First-principles data

Task: estimate the HSE06 hybrid DFT result for AlGaWO6 (space group P-31c) (remark: doubtful: it includes the strain energy of another functional's geometry).
Answer: E_f -2.22 eV/atom

Task: estimate the DFT-LDA result for C10H12N2O4 (space group P-1) (remark: doubtful: it includes the strain energy of another functional's geometry).
Answer: E_f -0.50 eV/atom

Q: What does MACE-MPA-0 (machine-learned potential) give for orthorhombic lead magnesium mercury telluride Pb3MgHg2Te6 (space group Cmmm, No. 65)?
A: The E_f is -0.33 eV/atom.

Task: estimate the HSE06 hybrid DFT result for tetragonal URuIn5 intermetallic (space group P4/mmm, No. 123) (remark: not the ground state; doubtful: it includes the strain energy of another functional's geometry).
Answer: E_f -0.35 eV/atom

Task: estimate the SevenNet-l3i5 (machine-learned potential) result for YTiH6 (space group Fm-3m).
Answer: E_f -0.09 eV/atom

Q: What does r2SCAN meta-GGA give for Ag2Ga3Sn (space group C2/m)?
A: The E_f is 0.15 eV/atom.

Q: What does r2SCAN meta-GGA give for monoclinic calcium scandium ruthenium oxide Ca2ScRuO6 (space group C2/m, No. 12)?
A: The E_f is -2.78 eV/atom.

Q: What does RPA@r²SCAN give for tetragonal yttrium scandium gallium nitride Y2ScGaN4 (space group I-4m2, No. 119)?
A: The E_f is -1.38 eV/atom.

Q: What does HSE06 hybrid DFT give for hexagonal Ta2Ca3O3Te4 (space group P6_3, No. 173)?
A: The E_f is -1.81 eV/atom.

Task: estimate the HSE06 hybrid DFT result for orthorhombic ScRhGa intermetallic (space group Pnma, No. 62).
Answer: E_f -1.04 eV/atom

Q: What does DFT (PBEsol) give for tetragonal cesium rhodium oxide Cs3RhO4 (space group I4/mmm, No. 139)?
A: The E_f is -1.12 eV/atom.

Task: estimate the DFT (PBEsol) result for cubic TaAg3 intermetallic (space group Fm-3m, No. 225).
Answer: E_f 0.39 eV/atom

Q: What does MS-PBEl give for SrMg2Zn2 (space group I4/mmm)?
A: The E_f is -0.16 eV/atom.

Task: estimate the MS2 result for tetragonal francium copper bromide Fr2CuBr5 (space group P4/mmm, No. 123) (remark: doubtful: it includes the strain energy of another functional's geometry).
Answer: E_f -1.10 eV/atom

Task: estimate the HSE06 hybrid DFT result for rhombohedral ZrNa2SeO6 (space group R-3, No. 148).
Answer: E_f -1.88 eV/atom

Task: estimate the DFT (PBEsol) result for tetragonal Al2Ir2FeMnTa2 (space group P-4m2, No. 115).
Answer: E_f -0.60 eV/atom

Task: estimate the GAM result for Ga2Al4N3P3 (space group P3m1).
Answer: E_f -0.06 eV/atom

Task: estimate the DFT (PBEsol) result for rhombohedral Sn5S3SeTe (space group R3m, No. 160).
Answer: E_f -0.41 eV/atom

Q: What does r²SCAN-L give for NiAu5In2 (space group Pmm2) (remark: doubtful: it includes the strain energy of another functional's geometry)?
A: The E_f is -0.07 eV/atom.

Q: What does r2SCAN meta-GGA give for rhombohedral gold vanadium sulfide AuVS2 (space group R-3m, No. 166)?
A: The E_f is -0.74 eV/atom.

Q: What does PET-OMAD-S (machine-learned potential) give for trigonal strontium rhodium sulfide SrRh2S6 (space group P-31m, No. 162)?
A: The E_f is -0.59 eV/atom.

Q: What does PET-OMat-S (machine-learned potential) give for AgCuCoSn (space group Pmmm)?
A: The E_f is 0.14 eV/atom.

Q: What does r2SCAN meta-GGA give for trigonal Al3InPAs3 (space group P3m1, No. 156)?
A: The E_f is -0.55 eV/atom.

Q: What does DFT-LDA give for VCu3 (space group P63/mmc)?
A: The E_f is 0.21 eV/atom.

Q: What does DFT (PBEsol) give for HfPd4Sn3 (space group R-3m)?
A: The E_f is -0.55 eV/atom.

Task: estimate the DFT (PBEsol) result for hexagonal Hf6CuGa2 intermetallic (space group P-62m, No. 189).
Answer: E_f -0.31 eV/atom

Task: estimate the N12 result for orthorhombic Al2GaBP4 (space group Imm2, No. 44) (remark: doubtful: it includes the strain energy of another functional's geometry).
Answer: E_f 0.04 eV/atom

Q: What does DFT (PBEsol) give for rhombohedral NaLaTi2O6 (sodium lanthanum titanate) (space group R3, No. 146)?
A: The E_f is -3.15 eV/atom.

Task: estimate the LAK result for Sn3Cd2S5 (space group R3m) (remark: doubtful: it includes the strain energy of another functional's geometry).
Answer: E_f -0.58 eV/atom

Task: estimate the vdW-DF3-opt2 result for trigonal SiSb4S7 (space group P-3m1, No. 164).
Answer: E_f -0.31 eV/atom

Q: What does r²SCAN+SOC give for monoclinic La3Au2Pb4 intermetallic (space group C2/m, No. 12)?
A: The E_f is -0.73 eV/atom.

Q: What does rVV10 give for C11H20N2Se3 (space group P1)?
A: The E_f is -0.09 eV/atom.